First-principles data

Mg2HgSe3 (Cc, No. 9) by r2SCAN+rVV10 and r2SCAN → strongest infrared line 282 cm-1, strongest infrared line's intensity 308 km/mol, total infrared intensity 1520 km/mol, highest polar longitudinal frequency 325 cm-1